When the face-centered cubic Au (111)/cubic antiperovskite K3OI (100) interface is calculated with r2SCAN+rVV10 (remark: this method failed a lab check: work of separation), the work of separation is 0.929 J/m². We ran HSE06 + SOC on In0.5Ga0.5As/GaAs0.375Sb0.625 on InP(001) and found that its electron barrier from the first layer into the second is 0.497 eV, its hole barrier from the first layer into the second is -0.501 eV, its calculated first layer's gap is 0.652 eV and its calculated second layer's gap is 0.648 eV. We ran r2SCAN+rVV10 with HSE06 band edges on the B2 NdZn (110)/HfO2 (011) [Pbca] contact (remark: this method failed a lab check: a barrier's change between two metals on one substrate; 4f levels left out) and found that its electron barrier is 1.34 eV and its hole barrier is 4.67 eV. We ran HSE06 + SOC on the CdTe–Mg0.5625Zn0.4375Te heterointerface (substrate: CdTe(110)) and found that its electron barrier from the first layer into the second is 0.500 eV, its hole barrier from the first layer into the second is 0.250 eV, its calculated first layer's gap is 1.27 eV and its calculated second layer's gap is 2.02 eV. When Sc2Hf4Ta3 (P63/mcm) is calculated with DFT-PBEsol, the formation energy is 0.11 eV per atom. When MnFeCoPt (F-43m) is calculated with DFT-r2SCAN, the shear modulus is 83 GPa and the Young's modulus is 216 GPa. We ran r2SCAN+rVV10 on Fm-3m Al(111) on P42/mnm MgF2(100) and found that its shortest distance across is 2.19 Å and its interface dipole is -0.00250 eV. We ran r2SCAN+rVV10 with HSE06 band edges on cubic CaS (100)/orthorhombic Sb2Se3 (100) and found that its valence offset (film less substrate) is -0.0905 eV and its conduction offset (film less substrate) is 1.96 eV. We ran r2SCAN+rVV10 on the tetragonal TaO2 (100)/antifluorite K2Te (111) interface and found that its shortest distance across is 2.48 Å and its interface dipole is 2.40 eV. When Na3LuF6 (R3) is calculated with DFT-HSE06, the calculated least direct gap is 8.63 eV. When monolayer MoTe2 on NbSe2 is calculated with r2SCAN+rVV10, the unrelaxed work of separation is 0.363 J/m², the spacing is 3.39 Å, the work function of the contact is 5.80 eV and the change of vacuum level on adding the sheet is -0.725 eV. When cubic NaBr (110)/tetragonal Cu2HgSiTe4 (110), lattice match 3 is calculated with r2SCAN+rVV10 with HSE06 band edges, the valence offset (film less substrate) is -2.47 eV and the conduction offset (film less substrate) is 2.18 eV. When the Os–GaP (110) interface is calculated with r2SCAN with HSE06 band edges (remark: this method failed a lab check: a barrier's change between two contacts on one III–V crystal; this method failed a lab check: a barrier's change between two nitrides or other such compounds on Si or Ge), the electron barrier is 0.945 eV and the hole barrier is 1.29 eV. When PtSe2/MoSSe bilayer is calculated with r2SCAN+rVV10, the binding energy is 16.1 meV/Å², the spacing is 3.51 Å and the interface dipole is 0.0806 eV. When Fm-3m RbF(100) on Pnma Sb2Se3(100), fit 2 is calculated with r2SCAN+rVV10 with HSE06 band edges, the valence offset (film less substrate) is -2.09 eV and the conduction offset (film less substrate) is 4.31 eV. We ran r2SCAN+rVV10 with HSE06 band edges on P-3m1 La2O3(0001) on P63mc ZnO(0001)A and found that its valence offset (film less substrate) is -0.153 eV and its conduction offset (film less substrate) is 2.60 eV.